Task: estimate the r2SCAN result for PbCs$_{2}$O$_{2}$ (space group P$\bar{1}$).
Answer: calculated band gap E$_{g}$ 2.15 eV

Task: estimate the HISS result for the (10-10) surface of Mg2RhSi (space group P63/mmc) (3.6 Å film).
Answer: calculated band gap E$_{g}$ 0.00 eV